Si6GeCSn4 (C2), +2.4% biaxial strain parallel to (001), zero out-of-plane strain by r²SCAN → calculated band gap 0.00 eV